Computed values

At the ωB97M-V//r2SCAN+rVV10 with a CCSD(T) cluster correction level, the reaction O-V(NMe2)3* → O-VH(NMe2)2* + MeN=CH2 (β-hydride elimination; following O-H* + V(NMe2)4 → O-V(NMe2)3* + HNMe2; the grafted V is bonded to one O of the surface) on α-cristobalite SiO2(101) surface with a single-silanol density of 4.9 nm⁻² (1.63 nm² supercell) (remark: not checked against measurements; the reference surface isn't in its lowest form) shows a ΔE‡ (from the start of the path) of 2.11 eV, an activation energy of the reverse reaction starting from the adsorbed products of 0.75 eV and an overall reaction barrier, maximum energy rise from any state to a subsequent state, including product desorption of 2.38 eV.